Within r²SCAN, an O atom (bonded to 3 In; 2.74 Å from the defect) at an O vacancy holding one H (charge +1; as H on metal; the missing O was bonded to 4 In; nearest metals In at 1.9 Å, In at 2.3 Å, In at 2.6 Å, In at 2.8 Å and In at 3.3 Å) in amorphous In-Ga-O with In:Ga = 3:1 (remark: not checked against measurements; a learned potential made the glass; without the cell's charged background, about 0.2 eV higher per unit of positive charge; with the core hole its sign may differ) is found to have an initial-state O 1s core-level binding energy shift relative to the O average in the defect-free film of -0.21 eV and an initial-state O 1s core-level binding energy shift relative to the same atom in the defect-free structure of 0.24 eV.

An O atom (bonded to 1 In, 1 Ga and 2 Zn; 3.60 Å from the defect) at an O vacancy holding one H (charge +1; as H on metal; the missing O was bonded to 1 In, 2 Ga and 1 Zn; nearest metals Ga at 1.9 Å, In at 2.4 Å, Zn at 2.5 Å, Ga at 2.6 Å and Ga at 3.5 Å) in amorphous phase of In-Ga-Zn-O with 3:2:1 cation stoichiometry was studied in r²SCAN (remark: not checked against measurements; a learned potential made the glass; without the cell's charged background, about 0.2 eV higher per unit of positive charge; with the core hole its sign may differ), where its initial-state O 1s core-level binding energy shift relative to the O average in the defect-free film equals 0.66 eV and its initial-state O 1s core-level binding energy shift relative to the same atom in the defect-free structure equals 0.10 eV.

An O atom (bonded to 3 Ga; 3.23 Å from the defect) at interstitial H (charge +1; as a hydroxyl; nearest metals Ga at 2.3 Å, Ga at 2.6 Å, In at 2.7 Å, Zn at 3.0 Å and Ga at 3.2 Å) in amorphous phase of In-Ga-Zn-O with 1:4:1 cation stoichiometry was studied in r²SCAN (remark: not checked against measurements; a learned potential made the glass; without the cell's charged background, about 0.2 eV higher per unit of positive charge; with the core hole its sign may differ), where its initial-state O 1s core-level binding energy shift relative to the O average in the defect-free film equals 0.71 eV and its initial-state O 1s core-level binding energy shift relative to the same atom in the defect-free structure equals 0.15 eV.

An O atom (bonded to 4 In; 3.42 Å from the defect) at interstitial H (charge -1; as H on metal; nearest metals In at 1.9 Å, In at 2.0 Å, Zn at 2.5 Å, In at 3.0 Å and In at 3.6 Å) in amorphous phase of In-Ga-Zn-O with 10:1:1 cation stoichiometry was studied in r²SCAN (remark: not checked against measurements; a learned potential made the glass; usually not the lowest form at this charge; without the cell's charged background, about 0.2 eV higher per unit of positive charge; with the core hole its sign may differ), where its initial-state O 1s core-level binding energy shift relative to the O average in the defect-free film equals 0.18 eV and its initial-state O 1s core-level binding energy shift relative to the same atom in the defect-free structure equals -0.08 eV.

An O atom (bonded to 1 In, 1 Ga and 2 Zn; 2.92 Å from the defect) at interstitial H (charge -1; as H on metal; nearest metals In at 1.9 Å, In at 2.2 Å, Ga at 2.8 Å, Zn at 2.9 Å and In at 2.9 Å) in amorphous phase of In-Ga-Zn-O with 3:1:1 cation stoichiometry was studied in r²SCAN (remark: not checked against measurements; a learned potential made the glass; usually not the lowest form at this charge; without the cell's charged background, about 0.2 eV higher per unit of positive charge; with the core hole its sign may differ), where its initial-state O 1s core-level binding energy shift relative to the O average in the defect-free film equals 0.02 eV and its initial-state O 1s core-level binding energy shift relative to the same atom in the defect-free structure equals -0.29 eV.

Within r²SCAN, an O atom (bonded to 2 In and 1 Ga; 2.90 Å from the defect) at an O vacancy with one H 2.7 Å away (charge -1; as H on metal; the missing O was bonded to 1 In, 1 Ga and 1 Zn; the metals nearest to the vacant site are In at 1.3 Å, Ga at 1.6 Å, Zn at 2.7 Å, In at 3.1 Å and Ga at 3.4 Å) in a-InGaZnO4 obtained at a quenching rate of 270 K ps⁻¹ (remark: not checked against measurements; a learned potential made the glass; metals trap two of the electrons, and in HSE06 such forms are almost never as stable as charge +1; without the cell's charged background, about 0.2 eV higher per unit of positive charge; with the core hole its sign may differ) is found to have an initial-state O 1s core-level binding energy shift relative to the O average in the defect-free film of 0.02 eV and an initial-state O 1s core-level binding energy shift relative to the same atom in the defect-free structure of 0.02 eV.

Within r²SCAN, an O atom (neighbours Zn at 2.00 Å (which has 5 O), Zn at 2.02 Å (4 O), Zn at 2.16 Å (5 O), In at 2.18 Å (5 O); 2.75 Å from the defect) at an O vacancy (charge 0; the missing O was bonded to 3 In; nearest metals In at 1.8 Å, In at 1.9 Å, In at 2.2 Å, Zn at 3.4 Å and Zn at 3.5 Å) in amorphous In-Zn-O with In:Zn = 5:1 (remark: not checked against measurements; a learned potential made the glass; it may ionize in a larger cell; includes a lasting rearrangement of the glass; with the core hole its sign may differ) is found to have an initial-state O 1s core-level binding energy shift relative to the O average in the defect-free film of 0.03 eV and an initial-state O 1s core-level binding energy shift relative to the same atom in the defect-free structure of 0.28 eV.

An O atom (bonded to 2 In and 2 Zn; 3.52 Å from the defect) at interstitial H (charge +1; as a hydroxyl; nearest metals Zn at 2.4 Å, In at 2.6 Å, Zn at 2.8 Å, In at 2.9 Å and In at 2.9 Å) in amorphous In-Zn oxide (In:Zn = 2:1) was studied in r²SCAN (remark: not checked against measurements; a learned potential made the glass; without the cell's charged background, about 0.2 eV higher per unit of positive charge; with the core hole its sign may differ), where its initial-state O 1s core-level binding energy shift relative to the O average in the defect-free film equals 0.32 eV and its initial-state O 1s core-level binding energy shift relative to the same atom in the defect-free structure equals 0.18 eV.

An O atom (bonded to 2 In and 1 Ga; 3.94 Å from the defect) at an O vacancy (charge 0; the missing O was bonded to 4 In; nearest metals In at 1.7 Å, In at 1.9 Å, In at 2.3 Å, In at 2.4 Å and Ga at 3.5 Å) in amorphous In-Ga oxide (In:Ga = 2:1) was studied in r²SCAN (remark: not checked against measurements; a learned potential made the glass; it may ionize in a larger cell; with the core hole its sign may differ), where its initial-state O 1s core-level binding energy shift relative to the O average in the defect-free film equals -0.52 eV and its initial-state O 1s core-level binding energy shift relative to the same atom in the defect-free structure equals 0.13 eV.

Within r²SCAN, an O atom (bonded to 1 In, 1 Ga and 2 Zn; 2.49 Å from the defect) at an O vacancy (charge 0; the missing O was bonded to 1 In, 1 Ga and 1 Zn; nearest metals Ga at 1.4 Å, Zn at 1.6 Å, In at 2.1 Å, Zn at 3.3 Å and Zn at 3.4 Å) in amorphous phase of In-Ga-Zn-O with 5:1:3 cation stoichiometry (remark: not checked against measurements; a learned potential made the glass; with the core hole its sign may differ) is found to have an initial-state O 1s core-level binding energy shift relative to the O average in the defect-free film of 0.00 eV and an initial-state O 1s core-level binding energy shift relative to the same atom in the defect-free structure of 0.20 eV.

An O atom (bonded to 3 In and 1 Zn; 3.97 Å from the defect) at interstitial H (charge +1; as a hydroxyl; nearest metals In at 2.5 Å, In at 2.6 Å, In at 2.7 Å, Ga at 2.7 Å and Zn at 3.0 Å) in amorphous phase of In-Ga-Zn-O with 5:1:6 cation stoichiometry was studied in r²SCAN (remark: not checked against measurements; a learned potential made the glass; without the cell's charged background, about 0.2 eV higher per unit of positive charge; with the core hole its sign may differ), where its initial-state O 1s core-level binding energy shift relative to the O average in the defect-free film equals 0.29 eV and its initial-state O 1s core-level binding energy shift relative to the same atom in the defect-free structure equals -0.01 eV.

An O atom (bonded to 2 In, 1 Ga and 1 Zn; 3.36 Å from the defect) at interstitial H (charge -1; as a hydroxyl; nearest metals In at 2.6 Å, Ga at 2.6 Å, In at 2.7 Å, Ga at 2.8 Å and In at 2.8 Å) in amorphous phase of In-Ga-Zn-O with 2:3:1 cation stoichiometry was studied in r²SCAN (remark: not checked against measurements; a learned potential made the glass; metals trap two of the electrons, and in HSE06 such forms are almost never as stable as charge +1; includes a lasting rearrangement of the glass; without the cell's charged background, about 0.2 eV higher per unit of positive charge; with the core hole its sign may differ), where its initial-state O 1s core-level binding energy shift relative to the O average in the defect-free film equals -0.01 eV and its initial-state O 1s core-level binding energy shift relative to the same atom in the defect-free structure equals -0.18 eV.